DFT results

At the DFT (PBEsol) level, the (010) surface of TaNbN2 (space group Pmm2) (7.3 Å film) shows an average DOS within approximately ±0.2 eV of the Fermi level of 0.535 states/eV per atom.